DFT results

Formula	Symmetry	Case	Method	Result
BaGa₂Te₄	Cccm, no. 66	-	r2SCAN+SOC	average volume per atom 36.1 Å^3/atom
SrIrGe3	I4mm	on the lattice of SrNiGe3	HSE06 hybrid DFT	calculated band gap Eg 0.00 eV